Q: What does WC give for YScZnIn in F-43m (on the lattice of YScAgIn)?
A: The average DOS within approximately ±0.2 eV of the Fermi level is 0.800 states/eV per atom and the mean Fermi speed is 2.866 10⁵ m/s.

Task: estimate the r2SCAN+SOC result for tetragonal Zr-Nb-Al compound ZrNb₂Al in P4/mmm.
Answer: average DOS within approximately ±0.2 eV of the Fermi level 0.963 states/eV per atom

Task: estimate the PBEsol result for tetragonal ZrNbSb (zirconium niobium antimonide) in I4/mmm (under biaxial strain of -1% in the (100) plane).
Answer: average DOS within approximately ±0.2 eV of the Fermi level 0.551 states/eV per atom, strain-induced change in total energy 1.830 meV per atom and mean in-plane stress σ∥ (positive = tensile) -1.404 GPa

Q: What does HSEsol give for tetragonal Ca-Ag-Zn compound Ca₄AgZn in P4/mmm?
A: The average DOS within approximately ±0.2 eV of the Fermi level is 0.731 states/eV per atom.